First-principles data

TaPO5 [C2/c], on the lattice of VPO5; WC; calculated band-gap energy: 3.9 eV
Tl [Fm-3m], +4.5% shear strain between [001] and [110]; WC; calculated band-gap energy: 0.0 eV [expt.: unstrained Tl (P63/mmc): band gap 0 eV (a metal, no gap)]